{"compound": "Be2PH", "space_group": "P21/c, #14", "method": "an NMR calculation (GIPAW in r2SCAN-L)", "maximum ³¹P shielding span [ppm]": 245}